- Fe3Co2Ni [C2/m], at 9 GPa: HSE12s net spin moment 2.30 μB/atom
- Sr2Au6In [Fm-3m]: DFT (r2SCAN) enthalpy of formation -0.58 eV/atom